{"formula": "Rb4TlAc3O8", "sg": "R-3m, rhombohedral", "xc": "DFT (r2SCAN)", "mean Bader atomic volume of rubidium [Å³]": 25.5, "mean Bader atomic volume of thallium [Å³]": 19.2, "mean Bader atomic volume of actinium [Å³]": 22.4, "mean Bader atomic volume of oxygen [Å³]": 17.1}
{"formula": "V7Ga3H2", "sg": "Cmmm, orthorhombic", "xc": "DFT (r2SCAN)", "CIELAB lightness": 80, "CIELAB a* (+ red, − green)": 1, "b* (CIELAB color)": 2, "chroma in the CIE L*a*b* colour space": 2}
{"formula": "AgRu2(P2O7)2", "sg": "P-1, triclinic", "xc": "DFT (r2SCAN)", "magnetization [T]": 0.14, "spin polarisation at the Fermi level [%]": -100}
{"formula": "CrCoRh4Ga2", "sg": "P4/mmm", "xc": "DFT (r2SCAN)", "remark": "metallic, and in good metals electrons carry most of the heat", "Pugh's ratio B/G": 2.23, "longitudinal sound velocity [km/s]": 5.77, "transverse sound velocity [km/s]": 3.06, "average elastic wave velocity vm [km/s]": 3.42, "θ_Debye [K]": 430, "κL,min [W m-1 K-1]": 1.2}